First-principles data

In₃SbS₂ [Pmn2₁] / r2SCAN+rVV10 / 5s-projected electron count per In site in the occupied bands 1.3 / DOS-weighted average of E − EF over occupied In 5s states -4.94 eV / 5p-projected electron count per In site in the occupied bands 1.5 / 5s-projected electron count per Sb site in the occupied bands 1.5 / DOS-weighted average of E − EF over occupied Sb 5s states -9.49 eV / 5p-projected electron count per Sb site in the occupied bands 3.4
Ag8Ga2Al [C2/m] / DFT (r2SCAN) / 3p-projected electron count per Al site in the occupied bands 2.6 / DOS-weighted average of E − EF over occupied Al 3p states -3.55 eV
NbPaIn₂O₈ [Cmmm] / DFT (r2SCAN) / 5f-projected electron count per Pa site in the occupied bands 1.5 / VBM-referenced center of mass of the occupied Pa 5f partial DOS -1.86 eV / 4d-projected electron count per Nb site in the occupied bands 2.5 / VBM-referenced center of mass of the occupied Nb 4d partial DOS -3.50 eV / 2p-projected electron count per O site in the occupied bands 4.8 / VBM-referenced center of mass of the occupied O 2p partial DOS -2.19 eV
NbZrSc₂N₄ [P2/m] / DFT (r2SCAN) / 2p-projected electron count per N site in the occupied bands 4.2 / DOS-weighted average of E − EF over occupied N 2p states -4.91 eV
ZnNaKCl₄ [P2₁/m] / r2SCAN+rVV10 / 3p-projected electron count per K site in the occupied bands 6.0 / VBM-referenced center of mass of the occupied K 3p partial DOS -11.46 eV / 3d-projected electron count per Zn site in the occupied bands 10 / VBM-referenced center of mass of the occupied Zn 3d partial DOS -4.89 eV / 3p-projected electron count per Cl site in the occupied bands 5.7 / VBM-referenced center of mass of the occupied Cl 3p partial DOS -1.30 eV
TaNbGaC [P-6m2] / DFT (r2SCAN) / 5d-projected electron count per Ta site in the occupied bands 3.9 / DOS-weighted average of E − EF over occupied Ta 5d states -3.63 eV / 4d-projected electron count per Nb site in the occupied bands 4.1 / DOS-weighted average of E − EF over occupied Nb 4d states -3.35 eV / 4s-projected electron count per Ga site in the occupied bands 1.1 / DOS-weighted average of E − EF over occupied Ga 4s states -6.71 eV
Sn₃Cu₄Ca₂Ge [P-4m2] / DFT (r2SCAN) / 3d-projected electron count per Cu site in the occupied bands 9.7 / DOS-weighted average of E − EF over occupied Cu 3d states -3.31 eV / 5s-projected electron count per Sn site in the occupied bands 1.6 / DOS-weighted average of E − EF over occupied Sn 5s states -7.54 eV / 5p-projected electron count per Sn site in the occupied bands 3.4 / DOS-weighted average of E − EF over occupied Sn 5p states -2.73 eV
Ru₃V₂Ta [P4/mmm] / DFT (r2SCAN) / 5d-projected electron count per Ta site in the occupied bands 3.9 / DOS-weighted average of E − EF over occupied Ta 5d states -2.47 eV / 3d-projected electron count per V site in the occupied bands 3.8 / DOS-weighted average of E − EF over occupied V 3d states -3.02 eV / 4d-projected electron count per Ru site in the occupied bands 7.3 / DOS-weighted average of E − EF over occupied Ru 4d states -3.37 eV